[PBEsol+SOC] rhombohedral magnesium nickel fluoride (MgNi₃F₈) (R-3m): magnetization M = 0.50 μB per atom
[DFT-PBEsol] Cs2MnF2Cl4 (I4/mmm), (100) surface, 10.3 Å film: magnetization M = 0.33 μB per atom
[DFT (r2SCAN)] VFe2Pd2Pt4 (Cm) (remark: doubtful): magnetization M = 0.68 μB per atom
[hybrid DFT (HSE06)] tetragonal MoFe₂Pt₃ intermetallic (P4/mmm): magnetization M = 1.24 μB per atom
[DFT-PBEsol] tetragonal scandium manganese ruthenium silicide (ScMnRuSi₂) (I-4m2), (100) surface, 3.9 Å film: magnetization M = 0.69 μB per atom
[MS0] Y3MnAl3Ge2 (P-62m) (remark: not the ground state): magnetization M = 0.25 μB per atom
[DFT (LDA)] monoclinic W₂Co₃Pt₄ intermetallic (C2/m): magnetization M = 0.26 μB per atom
[DFT (r2SCAN)] hafnium manganese phosphide (HfMn₂P₂), (100) surface slab, about 8 Å thick (on the ordered crystal's own axes), with Cr for the outermost Mn: magnetization M = 0.75 μB per atom
[DFT (r2SCAN)] (100) tetragonal EuFCl surface (P4/nmm), 4.0 Å film: magnetization M = 2.33 μB per atom
[v2-sregTM] orthorhombic Ce₂Ni₂Sn intermetallic (Immm), (001) surface, 3.9 Å film: magnetization M = 0.43 μB per atom
[DFT (LDA)] O3-cobalt(IV) oxide: magnetization M = 0.25 μB per atom
[DFT (r2SCAN)] orthorhombic Zr₅NbFe₃Zn₃ intermetallic (Cmm2): magnetization M = 0.15 μB per atom
[DFT (r2SCAN)] rhombohedral zinc molybdenum fluoride (ZnMoF₆) (R-3), (11-20) surface, 13.0 Å film: magnetization M = 0.25 μB per atom
[DFT-PBEsol] orthorhombic CrIr intermetallic (Cmmm), (100) surface, 11.4 Å film: magnetization M = 0.08 μB per atom
[DFT (r2SCAN)] orthorhombic gadolinium ruthenium boride (GdRu₂B₂) (Fddd): magnetization M = 1.40 μB per atom
[HISS] tetragonal Fe₂Pt₅Ni₃ intermetallic (P4/mmm): magnetization M = 1.20 μB per atom
[hybrid DFT (HSE06)] tetragonal scandium manganese iron carbide (ScMnFe₂C) (P4/mmm): magnetization M = 1.50 μB per atom
[optPBE-vdW] Ca2MnBr6 (C2/m), sheet, 2 layers: magnetization M = 0.56 μB per atom
[MS-PBEl] orthorhombic nickel silicide (Ni₅Si) (Pmmn), (010) surface, 10.9 Å film: magnetization M = 0.35 μB per atom
[BEEF-vdW] monoclinic VSn₃SSe₇ (Cm), isolated sheet, 2 layers: magnetization M = 0.05 μB per atom
[DFT-PBEsol] monoclinic IrCo₄Ni intermetallic (C2): magnetization M = 1.19 μB per atom
[DFT-PBEsol] Sr2MnTeO6 (I4/m) (remark: not the ground state): magnetization M = 0.50 μB per atom
[DFT-PBEsol] monoclinic Fe₁₆IrAu intermetallic (C2/m): magnetization M = 2.14 μB per atom
[DFT (LDA)] Co3PtPd (R3m), (11-20) surface, 5.3 Å film: magnetization M = 1.23 μB per atom